DFT (r2SCAN) gives AgCa₂Si₂ [C2/m, #12] an electron occupation of the 4d subshell per silver atom of 9.8, a barycentre of the filled part of the Ag 4d band referenced to the Fermi energy of -5.30 eV, an electron occupation of the 3p subshell per silicon atom of 3.7 and a barycentre of the filled part of the Si 3p band referenced to the Fermi energy of -2.29 eV.

r2SCAN+U gives Cr₂InFeO₈ [C2/m, #12] a fractional change in magnetic moment per fractional change in volume of 0.05 and a K of 81.6 GPa.

r2SCAN+rVV10 gives Sc₅RbTe₈ [C2/m, #12] a single-crystal elastic constant C44 of 20.7 GPa, a single-crystal elastic constant C55 of 20.1 GPa, a single-crystal elastic constant C66 of 20.4 GPa, a single-crystal elastic constant C15 of 1.3 GPa, a single-crystal elastic constant C25 of 3.2 GPa and a single-crystal elastic constant C35 of 5.6 GPa.

r2SCAN+rVV10 shifted to the HSE06 gap gives YS₂Cl₂ [P-1, #2] a refractive index in the long-wavelength limit of 2.03, an optical dielectric constant of 4.14, a refractive index n (λ = 589 nm) of 2.16, a double refraction at long wavelengths of 0.254, a birefringence Δn at 589 nm of 0.381 and a direct optical absorption onset E_onset at 1 μm⁻¹ of 2.49 eV.

DFT (r2SCAN) gives TiCr2Al5 [I4/mmm] a single-crystal elastic constant C11 of 201 GPa, a single-crystal elastic constant C12 of 42.8 GPa, a single-crystal elastic constant C13 of 82.9 GPa, a single-crystal elastic constant C33 of 154 GPa, a single-crystal elastic constant C44 of 112 GPa and a single-crystal elastic constant C66 of 82.7 GPa.

DFT (r2SCAN) gives NbMgSc [P4/nmm, #129] a mean net atomic charge of Sc from Bader analysis of 1.16 e, a mean net atomic charge of Mg from Bader analysis of -0.21 e and a mean net atomic charge of Nb from Bader analysis of -0.95 e.

DFT (r2SCAN) predicts that MnLi₅H₈ [Cmmm, #65] has a volume per atom of 8.8 Å^3/atom.

DFT (r2SCAN) predicts that Sc2Mg6Zr [P6/mmm] has a mean net atomic charge of Sc from Bader analysis of -0.42 e and a mean net atomic charge of Zr from Bader analysis of -3.06 e.

DFT (r2SCAN) gives ScY₄La₄ [I4/mmm, #139] a formation enthalpy of 0.06 eV per atom.

r2SCAN+rVV10 predicts that PdBa₄ [P2/m, #10] has a saturation magnetization of 0.014 T and a P(EF) of -8 %.

DFT (r2SCAN) gives LaRh3Si2 [Imma] a color coordinate L* of 77, an a* value of -2, a b* coordinate in CIELAB colour space of 8 and a metric chroma C*ab of 8.

DFT (r2SCAN) gives PbPdSi(P2O7)2 [P21/m] a formation enthalpy of -2.20 eV per atom.